First-principles data

Q: What does MACE-MPA-0 (machine-learned potential) give for infinite-layer SrCuO2 (P4/mmm)?
A: The C44 is 42.49 GPa, the Poisson's ratio (Hill) is 0.260, the vL (polycrystal) is 5.867 km s⁻¹, the shear sound speed (polycrystalline) is 3.341 km s⁻¹ and the Debye temperature ΘD from the average sound velocity is 463.3 K.

Q: What does DFT-PBE give for rhombohedral Li2HfWO6 (R3) (+2.4% uniaxial strain along [0001])?
A: The mean strain normal to the load axis is -0.684 %.

Q: What does DFT (LDA) give for hexagonal NiIn2TiO6 (P-6m2)?
A: The N(E) within ~0.2 eV of EF is 0.147 states/eV per atom.

Q: What does non-SCC DFTB (tight binding) give for hexagonal SiC (P-6m2)?
A: The ΔE (vs. P63mc phase) is 1312 meV/atom.